Computed values

## (101̄0) Al1 Mg1 Y1 surface (P6₃/mmc), 8.7 Å thick film
DFT-PBEsol results
surface energy: 1.5 J/m^2

## NiGaF6 (R-3), (10-10) surface, 7.1 Å film
BEEF-vdW results
remark: doubtful: it includes the strain energy of another functional's geometry
surface energy: 0.5 J/m^2

## WMoGe2Si2 (P4/mmm), (110) surface, 6.9 Å film
DFT (r2SCAN) results
surface energy: 2.1 J/m^2

## (100) Nb1 Si2 Zr2 surface (P4/mbm), 10.3 Å thick film
hybrid DFT (HSE06) results
remark: doubtful: it includes the strain energy of another functional's geometry
surface energy: 2.7 J/m^2

## (112̄0) Ir3 Si2 surface (P3̄m1), 4.0 Å thick film
r2SCAN+SOC results
surface energy: 2.5 J/m^2

## (110) Cu1 Ni4 Pt5 surface (P4/mmm), 7.6 Å thick film
DFT (r2SCAN) results
surface energy: 2.2 J/m^2

## BaSr2Pd (Cmcm), (001) surface, 10.4 Å film
hybrid DFT (HSE06) results
remark: doubtful: it includes the strain energy of another functional's geometry
surface energy: 0.3 J/m^2

## (100) As1 Ga1 In2 Sb2 surface (I4̄m2), 6.6 Å thick film
r2SCAN+D3(BJ) results
remark: doubtful: it includes the strain energy of another functional's geometry
surface energy: 0.6 J/m^2

## (101) Co2 Mo1 Ti3 surface (P4/mmm), 5.7 Å thick film
HISS results
remark: doubtful: it includes the strain energy of another functional's geometry
surface energy: 2.9 J/m^2

## (111) dinickel silicide surface (Fm3̄m), 12.1 Å thick film
vdW-DF3-opt1 results
remark: doubtful: it includes the strain energy of another functional's geometry
surface energy: 1.7 J/m^2

## (010) O6 Sn1 Ta2 surface (C2/m), 5.8 Å thick film
DFT-PBEsol results
surface energy: 0.8 J/m^2

## (101̄1) Ti2 V4 W3 surface (P3̄m1), 10.2 Å thick film
hybrid DFT (HSE06) results
remark: doubtful: it includes the strain energy of another functional's geometry
surface energy: 1.9 J/m^2